Compound  Space group  expt.  Method  Result
monoclinic Al5InP4As2  Cm  -  PBE  mass per unit volume 3.205 g/cm³; ⟨dNN⟩ 2.423 angstrom; a 20.78 angstrom; unit-cell edge length b 3.995 angstrom; lattice parameter c 6.925 angstrom; lattice angle β of the conventional cell 109.4 degrees
Si10C8SnGe  P1  -  PBE  mass per unit volume 3.652 g/cm³; ⟨dNN⟩ 1.867 angstrom; a 5.725 angstrom; unit-cell edge length b 5.726 angstrom; lattice parameter c 8.880 angstrom; mean Ge–neighbor distance (3 nearest neighbors) 2.019 angstrom
cubic Y4CaCdSe8  F-43m  -  PBEsol  mass per unit volume 4.687 g/cm³; ⟨dNN⟩ 2.741 angstrom; a 11.73 angstrom; mean Ca–neighbor distance (4 nearest neighbors) 2.759 angstrom; mean Cd–neighbor distance (4 nearest neighbors) 2.668 angstrom
spinel CdIn2O4  Fd-3m  density 6.92 g/cm³ (spinel, powder), a = 9.115 Å (spinel)  PBE  mass per unit volume 6.638 g/cm³; ⟨dNN⟩ 2.219 angstrom; a 9.332 angstrom; mean Cd–neighbor distance (4 nearest neighbors) 2.234 angstrom
triclinic Na4TaSb3O12  P-1  -  PBE  mass per unit volume 5.804 g/cm³; ⟨dNN⟩ 2.068 angstrom; a 5.485 angstrom; unit-cell edge length b 5.548 angstrom; lattice parameter c 7.805 angstrom; mean Ta–neighbor distance (6 nearest neighbors) 1.994 angstrom
orthorhombic Hf2Ni8AsP3  Amm2  -  r²SCAN  mass per unit volume 9.687 g/cm³; ⟨dNN⟩ 2.292 angstrom; a 3.570 angstrom; unit-cell edge length b 9.770 angstrom; lattice parameter c 9.775 angstrom; mean As–neighbor distance (6 nearest neighbors) 2.325 angstrom
monoclinic Cd2ZnO3  C2/m  -  PBEsol  mass per unit volume 7.826 g/cm³; ⟨dNN⟩ 2.169 angstrom; a 10.09 angstrom; unit-cell edge length b 4.619 angstrom; lattice parameter c 6.478 angstrom; lattice angle β of the conventional cell 108.1 degrees
monoclinic In2Al5AsSbP5  Cm  -  PBEsol  mass per unit volume 3.667 g/cm³; ⟨dNN⟩ 2.415 angstrom; a 17.53 angstrom; unit-cell edge length b 4.036 angstrom; lattice parameter c 9.888 angstrom; lattice angle β of the conventional cell 112.0 degrees